Computed values

Compound & Case & Functional & IAO charge on the central Zn atom [e] & Intrinsic atomic orbital (IAO) charge of the departing oxygen [e] \\
\hline
the transition state in the aqueous cleavage of the Zn-O bond of Zn(OH)(H2O)2-OSn(OH)3 (a cluster model of an oxide of In, Ga, Zn or Sn, such as IGZO or ITO) by water & 3 further explicit waters, in pure water, hydrolysis; at this point: Zn-O breaks & ωB97M-V/SMD//B3LYP-D4 & 1.55 & -0.91 \\
the second transition state in the aqueous cleavage of the Zn-O bond of Zn(OH)(H2O)2-OSn(OH)3 (a cluster model of an oxide of In, Ga, Zn or Sn, such as IGZO or ITO) by HF & 3 further explicit waters, etchant at 1 mol/L, a path on which the metal first binds the new group; at this point: Zn-O breaks & ωB97M-V/SMD//B3LYP-D4 & 1.58 & -0.95 \\